Simulation summary

r²SCAN predicts that LuScCr4Si4 (P4/mmm) has an elastic shear modulus of 64 GPa and a Young's modulus (Y) of 160 GPa. r²SCAN predicts that CuAl3Te5 (P1) has an elastic shear modulus of 22 GPa and a Young's modulus (Y) of 55 GPa. r²SCAN predicts that Ba2CrRuO6 (P-3m1) has an elastic shear modulus of 81 GPa and a Young's modulus (Y) of 203 GPa. r²SCAN predicts that VCrAl (P-3m1) has an elastic shear modulus of 86 GPa and a Young's modulus (Y) of 206 GPa.